{"compound": "CsHg", "space_group": "Pm3̄m", "method": "DFT-PBEsol", "remark": "doubtful", "energy relative to the P-1 structure [meV/atom]": 62.59}